We ran rVV10 on ZrHf2S2Se4 in C2/m, no. 12 and found that its bulk elastic modulus is 36 GPa.